When MgZnS₂ (space group R3̄m) is calculated with DFT (PBE), the density is 3.702 g/cm³, the mean distance to the nearest neighbour is 2.573 Å, the lattice constant a is 3.658 Å, the lattice constant c is 17.86 Å and the mean distance from the S site to its 6 nearest neighbours is 2.584 Å.